DFT results

Ag1 O6 Ti1 V2 (Cm) | PBEsol | Ag-site bond length averaged over the 6 nearest neighbours: 2.766 Å